| formula | symmetry | case | theory | remark | result |
|---|---|---|---|---|---|
| the reaction Ti(CH3)Cl3* → Ti(CH3)Cl2* + Cl* on Al-terminated γ-TiAl(110) precovered with 6.6 C2H5 per nm² | - | 1.37 nm² cell | optB88-vdW//rev-vdW-DF2 | the same calculation in rev-vdW-DF2 missed its lab check on clean surfaces' barriers; the barrier may be far too high, as the path may not begin at the reactant's lowest pose; the surface itself rearranges; the layer rearranges into a higher form than its reference, and a lower one may exist; may include a further rebuilding of the surface; the barrier may be far too high, as the top wasn't joined to the reactant; no saddle, as the path falls straight to the products | energy of the proposed path's top relative to the gas-phase reactant 1.18 eV |
| amorphous indium zinc oxide with an atomic In:Zn ratio of 2:1 | - | O atom (bonded to 3 In and 1 Zn at 2.04 to 2.41 Å), defect-free, quenched sample 7 | HSE06 on r²SCAN geometries | such values missed their lab check; a learned potential made the glass; the sign means little, as η is near 1 | quadrupole coupling C_Q of ¹⁷O -3.42 MHz |
| amorphous HfO2 with 6.7 OH per nm² | - | Si atom (in C2H6ClSi; bonded to 2 C and Cl, and to O of the surface) of reacted SiMe2Cl2 (split into C2H6ClSi (on O) and Cl (on Hf)), coverage 0.84 per nm² | r²SCAN+rVV10 | one small patch, and a learned potential made the glass; other products may be lower | bond length Si-C 1.85 Å; bond length Si-Cl 2.12 Å; bond length Si-O (to the surface) 1.63 Å; height above the adsorbate-free surface's top heavy atom 1.6 Å |
| (001)-oriented anatase TiO₂ after surface hydroxylation (4.7 × 10¹⁴ terminal OH groups/cm²) | - | surface Ti atom (bonded to 5 O, and to Cl of the adsorbate; 1.6 Å below the adsorbate-free surface's top heavy atom; one of 3 alike) beside intact adsorbed ZrCl4, coverage 0.78 per nm² | r²SCAN ΔSCF on r²SCAN+rVV10 geometries | its lab check passed, but had no case like this; the real surface's full reconstruction is left out; less sure for a transition metal in a compound | initial-state part of the Ti 2p3/2 shift (relative to the substrate's own line) -0.14 eV |
| amorphous indium gallium oxide with an atomic In:Ga ratio of 2:1 | - | In atom (neighbours O at 2.06, 2.17, 2.18, 2.23, 2.25 and 2.30 Å; nearest metal In at 3.26 Å), defect-free, quenched sample 3 | r²SCAN | not checked against measurements; a learned potential made the glass | initial-state In 1s binding-energy shift (relative to its element's mean in the defect-free film) -0.20 eV |
| otherwise hydrogen-covered silicon (110) surface | - | reaction Si2H6(g) → SiH3* + SiH3* (dissociative adsorption) at two top atoms that face each other across a trough (bare Si and bare Si), 1.25 nm² cell | HSE06-D3(BJ)//r²SCAN+rVV10 | r2SCAN+rVV10 missed its lab check on barriers; a barrierless path may exist | activation barrier (from the adsorbed state) 0.46 eV; transition-state energy (relative to the separated reactants) 0.02 eV; reverse barrier 2.65 eV; overall barrier (largest rise from any state to a later one) 0.46 eV |
| amorphous 2:1:2 indium-gallium-zinc oxide | - | O atom (bonded to 1 In, 1 Ga and 2 Zn at 1.89 to 2.36 Å), defect-free, quenched sample 5 | r²SCAN | such values missed their lab check; a learned potential made the glass | quadrupole coupling C_Q of ¹⁷O 2.88 MHz; field-gradient asymmetry η 0.71 |
| amorphous Ga2O3 | - | Ga atom (bonded to 5 O; to 6 O without the defect; 3.90 Å from the defect) at an O vacancy (charge +2; the missing O was bonded to 3 Ga; nearest metals Ga at 1.9 Å, Ga at 2.1 Å, Ga at 2.4 Å, Ga at 3.5 Å and Ga at 3.5 Å) | r²SCAN | not checked against measurements; a learned potential made the glass; without the cell's charged background, about 0.2 eV higher per unit of positive charge; with the core hole its sign may differ | initial-state Ga 1s binding-energy shift (relative to its element's mean in the defect-free film) -0.28 eV; initial-state Ga 1s binding-energy shift (relative to the same atom without the defect) -0.11 eV |
| Ge(100)-(2×1):I with one I per dimer atom | - | etch step (*Ge)2(*GeI)GeI + HCl(g) → (*Ge)2GeICl + *GeHI (HCl breaking the Ge-Ge dimer bond), 1.28 nm² cell | HSE06-D3(BJ)//r²SCAN+rVV10 | r2SCAN+rVV10 missed its lab check on barriers | activation barrier (from the adsorbed state) 2.32 eV; transition-state energy (relative to the separated reactants) 2.08 eV; reverse barrier 1.11 eV |
| interstitial O near the interface of amorphous Al2O3 on amorphous InGa3Zn2O8 | - | 3.6 Å into the amorphous Al2O3 from interface 1, bonded to 1 Al + 1 O at charge +1, bonded to 4 Al at charge -2 | HSE06 | one site in one model; this method missed its lab check; includes rebonding | vertical level above valence band of amorphous InGa3Zn2O8 (charge +1 to 0) 3.14 eV; relaxation energy after the vertical transition (charge +1 to 0) 2.15 eV; mass-weighted displacement ΔQ between the charge states (+1/0) 8.4 amu^½ Å |
| quartz (silica) | P3₂21, #154 | Si-site P adjacent to Si-site P (PSi–PSi), net spin 1 μB at charge -1 and 0 μB at charge -2, in a metastable form at charge -2 | DD-r²SCAN | one charge is never the lowest (negative U); it has rearranged away from the named sites; one vibration describes it poorly; such barriers missed their lab check, and real ones can be far lower | classical capture barrier from the configuration-coordinate curves (electron capture at charge -1) 0.06 eV; Marcus capture barrier (electron capture at charge -1) 0.02 eV |
| aqueous oxidation of the Si(OH)-Si back bond at a corner site of an H-capped Si10 cluster modelling silicon (111), by ClO⁻ | - | 3 further explicit waters, etchant at 1 mol/L, one-step oxidation | r²SCAN-D4/SMD//B3LYP-D4 | this method missed its lab check; only the oxidant's O transfer was searched, and its Cl transfer may be much faster | Gibbs energy barrier at 25 °C (largest rise from the reactants or any minimum reached first) 35.4 kJ/mol; log10 of the Eyring rate per bond in s⁻¹ (25 °C, 1 mol/L of etchant) 6.6 |